Computed values

compound & case & theory & remark & energy of the conduction valley at K relative to the valley between Γ and K (undoped host) [eV] \\
\hline
2H-MoS$_{2}$:Zr (P63/mmc, 12.5% Mo-site substitution, [Zr] = 2.3×10²¹ cm⁻³) & ordered uncharged dopants in a bulk layered crystal, r2SCAN+rVV10-optimized lattice of the undoped material, spin-orbit effects ignored & TASK on r²SCAN+rVV10 geometries & not checked against measurements & -0.072 \\